DFT results

monoclinic HfO2 in P21/c, As on O's site, on the O site with 3 Hf neighbours at a mean 2.08 Å, net spin 0 μB at charge +1 and 1 μB at charge 0 by DD-r2SCAN (remark: it has rearranged away from the named sites; a lower electronic state was found; one charge is never the lowest (negative U); such values missed their lab check) -> lattice relaxation energy in charge state +1, starting from the relaxed structure of charge state 0 1.79 eV, S_HR in charge state +1, from the geometry of charge state 0 51, ħω_eff, charge state q = +1, along the +1/0 configuration coordinate 32 meV, lattice relaxation energy in charge state 0, starting from the relaxed structure of charge state +1 1.88 eV, S_HR in charge state 0, from the geometry of charge state +1 78, ħω_eff, charge state q = 0, along the +1/0 configuration coordinate 21 meV
β-Si3N4 in P63/m, C on N's site, on the N site with 3 Si neighbours at a mean 1.73 Å, net spin 1 μB at charge 0 and 0 μB at charge -1, in a metastable form at charge -1 by DD-r2SCAN (remark: such values missed their lab check) -> lattice relaxation energy in charge state 0, starting from the relaxed structure of charge state -1 0.87 eV, S_HR in charge state 0, from the geometry of charge state -1 10, ħω_eff, charge state q = 0, along the 0/-1 configuration coordinate 75 meV, lattice relaxation energy in charge state -1, starting from the relaxed structure of charge state 0 0.90 eV, S_HR in charge state -1, from the geometry of charge state 0 10, ħω_eff, charge state q = -1, along the 0/-1 configuration coordinate 80 meV
α-quartz silica, substitutional C impurity at the Si site, spin-polarized, total moment 1 μB at charge state +1 and 0 μB at charge state 0 by HSE06 (remark: from an extrapolated curve; such values missed their lab check) -> lattice relaxation energy in charge state +1, starting from the relaxed structure of charge state 0 2.16 eV